r2SCAN run on interstitial C at the Σ7 (321)[-111] symmetric tilt grain boundary in bcc W, one C atom per 0.38 nm² of boundary, pulled along its normal at 0 K with the lateral lattice held, 60-site bicrystal 5.5 Å across at its narrowest with boundaries 13 Å apart (remark: not checked against measurements; too small to tell from the scatter between runs) finished: segregation-induced change in ideal GB tensile strength relative to the clean GB = 1.9 %
PBEsol run on P substituting for Cu at the Σ5 (210)[001] symmetric tilt grain boundary in fcc Cu, one P atom per 0.14 nm² of boundary, pulled along its normal at 0 K with the lateral lattice held, 30-site bicrystal 3.6 Å across at its narrowest with boundaries 12 Å apart (remark: not checked against measurements) finished: segregation-induced change in ideal GB tensile strength relative to the clean GB = -23.2 %